revPBE+D3 run on GaAl2Sb3(100) slab in Imm2, #44, 6.5 Å film (remark: doubtful: it includes the strain energy of another functional's geometry) finished: specific surface energy = 0.8 J/m²
r2SCAN run on GaAlSbAs in R3m, (11-20) surface, 6.3 Å film finished: specific surface energy = 0.7 J/m²
LDA run on β-elemental tin(100) slab in I41/amd, #141, 8.7 Å film finished: specific surface energy = 0.6 J/m²; vs experiment: Sn (I41/amd): mean surface energy = 0.685 J/m² (solid-vapour, at the melting point)
PBEsol run on WMo2(10-10) slab in P-3m1, #164, 7.7 Å film finished: specific surface energy = 3.5 J/m²
CHGNet 0.3.0 (machine-learned potential) run on C40 vanadium disilicide(0001) slab in P6422, #181, 8.4 Å film finished: specific surface energy = 0.8 J/m²
CHGNet 0.3.0 (machine-learned potential) run on fcc titanium(111) slab, 14.2 Å film finished: specific surface energy = 0.6 J/m²; vs experiment: Ti (phase not stated): mean surface energy = 1.69 J/m² (at melting point)
rigid-ion Morse (force field) run on rock salt zinc monoxide(110) slab in Fm-3m, #225, 13.8 Å film finished: specific surface energy = 1.9 J/m²
SevenNet-l3i5 (machine-learned potential) run on 2H-copper(I) gallium oxide(11-20) slab, 6.0 Å film finished: specific surface energy = 0.8 J/m²
revPBE run on Ta2Co(101) slab in I4/mcm, #140, 5.8 Å film (remark: doubtful: it includes the strain energy of another functional's geometry) finished: specific surface energy = 2.9 J/m²
MEAM (force field) run on Co in Fm-3m, (111) surface, 14.2 Å film finished: specific surface energy = 2.1 J/m²; vs experiment: Co (Fm-3m): mean surface energy = 2.282 J/m² (high temperature, near melting point)
PBEsol run on IrPd3(10-10) slab in P-3m1, #164, 9.4 Å film (remark: doubtful: it includes the strain energy of another functional's geometry) finished: specific surface energy = 1.9 J/m²
PET-OMAD-S (machine-learned potential) run on GeSi2C2Sn(100) slab in I-4m2, #119, 3.5 Å film finished: specific surface energy = 1.0 J/m²
r2SCAN run on ordered RuGe0.5Si0.5(110) slab in P4/mmm, #123, 6.3 Å film (remark: doubtful: it includes the strain energy of another functional's geometry) finished: specific surface energy = 1.5 J/m²
MACE-MPA-0 (machine-learned potential) run on Y2HfSiO7(010) slab in Cm, #8, 9.2 Å film finished: specific surface energy = 1.2 J/m²
r2SCAN+D3(BJ) run on 2H-ScCuO2(11-20) slab, 4.9 Å film finished: specific surface energy = 1.5 J/m²
optB88-vdW run on InSn(010) slab in C2/m, #12, 4.9 Å film (remark: doubtful: it includes the strain energy of another functional's geometry) finished: specific surface energy = 0.4 J/m²
PET-MAD-S 1.6 (machine-learned potential) run on CaZnF4(010) slab in Cmmm, #65, 14.1 Å film finished: specific surface energy = 0.6 J/m²
MACE-MPA-0 (machine-learned potential) run on ordered Sb2Se1.5Te1.5(010) slab in C2/m, #12, 6.2 Å film finished: specific surface energy = 0.3 J/m²
r2SCAN run on scandium sesquiselenide(010) slab in Pnma, #62, 3.8 Å film (remark: doubtful: it includes the strain energy of another functional's geometry) finished: specific surface energy = 0.3 J/m²
revPBE+D3(BJ) run on InN in F-43m, (110) surface, 5.3 Å film (remark: doubtful: it includes the strain energy of another functional's geometry) finished: specific surface energy = 1.8 J/m²
PBEsol run on molybdenum mononitride(10-10) slab in P63/mmc, #194, 12.3 Å film finished: specific surface energy = 2.3 J/m²
PET-OMat-S (machine-learned potential) run on niobium(II) sulfide(11-20) slab in P-6m2, #187, 6.5 Å film finished: specific surface energy = 1.0 J/m²
r2SCAN run on ordered NiGe0.5Si0.5(010) slab in Pmc21, #26, 5.6 Å film (remark: doubtful: it includes the strain energy of another functional's geometry) finished: specific surface energy = 2.1 J/m²
PBEsol run on rutile germanium(IV) oxide(101) slab, 9.7 Å film finished: specific surface energy = 1.6 J/m²
PBEsol run on VMnSi4(100) slab in C2/m, #12, 11.3 Å film (remark: doubtful) finished: specific surface energy = 2.4 J/m²
r2SCAN run on CoAgSn2(100) slab in Pmn21, #31, 3.9 Å film (remark: doubtful: it includes the strain energy of another functional's geometry) finished: specific surface energy = 0.7 J/m²
r2SCAN run on In2BP2As(100) slab in I-4m2, #119, 7.6 Å film (remark: doubtful: it includes the strain energy of another functional's geometry) finished: specific surface energy = 0.4 J/m²
PET-OMAD-S (machine-learned potential) run on AlBN2(11-20) slab in P3m1, #156, 7.1 Å film finished: specific surface energy = 1.1 J/m²
PET-OMAD-S (machine-learned potential) run on GaAl3PAs3(010) slab in Cm, #8, 4.0 Å film finished: specific surface energy = 0.7 J/m²
PBEsol run on Ni2Cu3(100) slab in C2/m, #12, 7.2 Å film finished: specific surface energy = 2.4 J/m²
r2SCAN run on KH2N(100) slab in P42/ncm, #138, 7.4 Å film finished: specific surface energy = 0.2 J/m²
PBE run on Pb3Sn2S2Se3(11-20) slab in R-3m, #166, 4.3 Å film finished: specific surface energy = 0.1 J/m²